Formula  Symmetry  System  Theory  Surface energy [J/m2]
Cs3(HSeO4)(SeO4)  P21/m  (001) surface, ending in O over Cs  r²SCAN  0.2
silver(II) hexafluoroantimonate (AgSb₂F₁₂)  P1̄  (100) surface, outermost layer F, subsurface 2 F  r²SCAN+rVV10  0.2
uranium platinum carbide U₂PtC₂  I4/mmm  (101) surface, outermost layer U, subsurface C  r²SCAN  1.9
terbium platinum silicide TbPt₂Si  Pnma  (101) surface, outermost layer Tb, subsurface Tb and Pt₂Si  r²SCAN  1.4
Ba2PtZn2  C2/m  (100) surface, ending in Ba over Zn, Pt and Zn  r²SCAN  0.6
Sc₄Se₃S₂(101) slab  C2/m  outermost layer Sc₄Se₃S₂, subsurface Sc₄Se₃S₂  r²SCAN  0.5
monoclinic dibarium magnesium disilicate(110) slab  -  outermost layer O, subsurface O and Si  r²SCAN  0.8
CaPb2UO6  P21/c  (010) surface, ending in O over O  r²SCAN  0.6